First-principles data

| Crystal | Space group | Case | Functional | Result |
|---|---|---|---|---|
| Al6N2P3As | Cm | - | TASK | theoretical maximum bandgap in the neighbourhood of the Fermi energy 1.732 eV; theoretical occupied-unoccupied gap 1.732 eV |
| La2Cr2CSi2 | I4/mmm | - | r²SCAN | D(E) averaged from about 0.2 eV below to about 0.2 eV above EF 0.698 states/eV per atom |
| breyite (monocalcium silicate) | P-1, #2 | Sb replacing Si (Sb(Si)) (site 1 of 3), 1 in 6 | TPSSh | theoretical maximum bandgap in the neighbourhood of the Fermi energy 2.716 eV; theoretical occupied-unoccupied gap 1.436 eV; total spin moment ms of the cell 1 Bohr magnetons; largest atomic spin magnetic moment 0.337 Bohr magnetons |
| AlZr3N2 | P6_3/mmc, #194 | O replacing N (O(N)), 1 in 12 | GGA-PBEsol | D(E) averaged from about 0.4 eV below to about 0.4 eV above EF 0.415 states/eV per atom |
| IrMoSi | Pnma, #62 | As replacing Si (As(Si)), 1 in 8 | r2SCAN+SOC | ΔE_sub 1.3 eV |
| AlHg2KS4 | I222, #23 | - | PET-OMAD-S (machine-learned potential) | K0 24 GPa |
| Ti3GeO8 | P-4m2, #115 | Ta replacing Ti (Ta(Ti)) (site 1 of 2), 1 in 12 | r2SCAN+D3(BJ)-ATM | ΔE_sub 1.0 eV |
| NiPdF6(11-20) | R-3, #148 | 9.8 Å film | r²SCAN | largest atomic spin magnetic moment 1.699 Bohr magnetons |
| Zn5MnHf6(001) | Immm, #71 | 6.8 Å film | GGA-PBEsol | theoretical bandgap energy 0.0 eV |
| NiTi2As | P2_1/m, #11 | - | HSE | theoretical bandgap energy 0.0 eV |
| yttrium oxyorthogermanate | C2/c, #15 | C replacing O (C(O)) (site 5 of 5), 1 in 20 | BEEF-vdW | total spin moment ms of the cell 2 Bohr magnetons; largest atomic spin magnetic moment 0.783 Bohr magnetons |
| Cu2AgY3(110) | P4/mmm, #123 | 4.9 Å film | N12 | work function Φ 2.8 eV |
| Ni2PdGe2(010) | Pm, #6 | 9.2 Å film | r2SCAN+rVV10 | surface energy per unit area 1.8 J/m^2 |
| Heusler SnPd2Er(110) | - | 7.1 Å film | GGA-PBEsol | surface energy per unit area 1.0 J/m^2 |
| HfPo(11-20) | P6_3/mmc, #194 | 7.4 Å film | r²SCAN | surface energy per unit area 0.5 J/m^2 |
| AuPd3(100) | I4/mmm, #139 | 5.9 Å film | HSE | D(E) averaged from about 0.2 eV below to about 0.2 eV above EF 0.799 states/eV per atom |
| MoTa2N3(10-10) | P-62m, #189 | 13.4 Å film | HSEsol | work function Φ 4.8 eV |
| Mg2Pb10Te5Se6S | I4mm, #107 | - | PET-OMat-S (machine-learned potential) | ΔHf -0.5 eV atom⁻¹ |
| Ti6C5O(010) | C2/m, #12 | 13.6 Å film | MACE-MPA-0 (machine-learned potential) | surface energy per unit area 3.9 J/m^2 |
| Cs2HgSnTe4 | I-42m | (100) surface, 13.5 Å film | GGA-PBEsol | theoretical minimum direct energy gap 0.925 eV |
| PtRhMg6 | C2/m, #12 | neutral antisite Pt on the Mg sublattice (Pt(Mg)) (4-fold site), 32-atom cell | r²SCAN | D(E) averaged from about 0.4 eV below to about 0.4 eV above EF 0.323 states/eV per atom |
| NiY2Mg | P4/mmm, #123 | - | HSE | D(E) averaged from about 0.4 eV below to about 0.4 eV above EF 0.575 states/eV per atom; isotropic shear modulus μ (Hill approximation) 25.43 GPa; aggregate Young's modulus Y (VRH) 65.71 GPa; single-crystal elastic constant C11 114.8 GPa; single-crystal elastic constant C12 25.99 GPa; single-crystal elastic constant C13 40.67 GPa |
| CuZnO2 | P4/mmm, #123 | - | PBEsol+DMFT | theoretical bandgap energy 3.0 eV |
| Al4Cu3AgTi4 | Amm2, #38 | neutral Ti vacancy (V(Ti)) (next to 2 Ag, 7 Al, 3 Cu and 4 Ti), 36-atom cell | SCAN+rVV10 | D(E) averaged from about 0.4 eV below to about 0.4 eV above EF 0.545 states/eV per atom; degree of spin polarisation around EF 5.23 %; total spin moment ms of the cell 14.29 Bohr magnetons; largest atomic spin magnetic moment 1.085 Bohr magnetons |